DFT results

hexagonal Mg-Bi compound Mg3Bi [P63/mmc] by r²SCAN -> free-carrier plasma energy without interband screening 5.91 eV, lowest of the three principal unscreened plasma energies 5.35 eV, position of the lowest plasmon resonance 11.89 eV, localized surface plasmon resonance quality factor −ε1/ε2 at 633 nm 0.60, opaque-surface solar absorptance α_sol 26 %, T_vis of a 10 nm film 17 %
rhombohedral Ba-Ca-Mg compound Ba3Ca2Mg7 [R-3m] by r²SCAN -> imaginary part of the interband dielectric function at 3 eV 5.6, imaginary part of the interband dielectric function at 5 eV 1.8
monoclinic lithium plutonium titanium selenide Li3PuTi2Se6 [C2/m] by r²SCAN -> 6d orbital population per Pu atom (occupied states) 2.2, 5f orbital population per Pu atom (occupied states) 5.4, occupied Pu 5f band center relative to the Fermi level -0.94 eV, 3d orbital population per Ti atom (occupied states) 2.6, occupied Ti 3d band center relative to the Fermi level -2.38 eV, 4p orbital population per Se atom (occupied states) 4.8
monoclinic chromium manganese zinc carbide Cr2Mn4Zn3C3 [C2/c] by r²SCAN -> magnetic moment 0.00 Bohr magnetons per atom
orthorhombic Cr-Ni-Ir compound Cr2Ni6Ir [Fmmm] by r²SCAN -> plasma frequency 2.75 eV, √⟨v_F²⟩ 1.60 ×10⁵ m/s, λ × ρ0 12.4 ×10⁻¹⁶ Ω m², lowest free-carrier plasma energy 2.17 eV, ωp,max 3.07 eV, resistivity–mean free path product along the best axis 9.84 ×10⁻¹⁶ Ω m²
Fe2NiPd6 [Fmmm] by r²SCAN -> mean Bader charge on iron atoms 0.81 e, mean Bader charge on nickel atoms 0.16 e, mean Bader charge on palladium atoms -0.30 e
La5Sc4Si4 [I4/m] by r²SCAN -> magnetic moment 0.00 Bohr magnetons per atom
KAgBeBr4 [P21/m] by r2SCAN+rVV10 -> electron effective mass 0.39 m_0
Mg2InNbO6 [R3] by r2SCAN shifted to the HSE06 gap -> ordinary refractive index at 589 nm 2.06, c-axis refractive index at 589 nm 2.00
orthorhombic Mg-In compound Mg2In [Immm] by r²SCAN -> volume 22.6 Å^3/atom
orthorhombic Cs3CuTeS9 [Cmce] by r2SCAN+rVV10 -> effective mass of holes in the a direction 2.4 m_0, effective hole mass along the crystallographic c axis 5.3 m_0
tetragonal gallium niobium vanadium oxide GaNbVO6 [P42nm] by r2SCAN+U -> E_form -2.57 eV/atom
LaBiS [P4/nmm] by r2SCAN+rVV10 -> Bi quadrupolar coupling magnitude 910 MHz, max. NQR freq. (Bi) 152 MHz, electric field gradient (EFG) Vzz at sulfur nuclei -3.46 ×10²¹ V/m², EFG asymmetry parameter η at the S site 0.00, S quadrupolar coupling magnitude 5.80 MHz, max. NQR freq. (S) 2.90 MHz
rhombohedral lithium indium uranium selenide Li3InU3Se8 [R-3m] by r²SCAN -> 5s orbital population per In atom (occupied states) 1.0, occupied In 5s band center relative to the Fermi level -6.63 eV, 5p orbital population per In atom (occupied states) 1.6, 6d orbital population per U atom (occupied states) 2.1, 5f orbital population per U atom (occupied states) 3.0, occupied U 5f band center relative to the Fermi level -0.81 eV
monoclinic neodymium copper oxide Nd4Cu2O7 [C2/m] by r²SCAN -> 5d orbital population per Nd atom (occupied states) 1.3, centre of gravity of the occupied Nd 5d states with respect to the top of the valence band -3.62 eV, 3d orbital population per Cu atom (occupied states) 9.6, centre of gravity of the occupied Cu 3d states with respect to the top of the valence band -1.61 eV, 2p orbital population per O atom (occupied states) 4.9, centre of gravity of the occupied O 2p states with respect to the top of the valence band -3.28 eV
Co7NiP4 [Pm] by r²SCAN -> mean Bader atomic volume of cobalt 9.7 Å3, mean Bader atomic volume of nickel 9.9 Å3, mean Bader atomic volume of phosphorus 12.5 Å3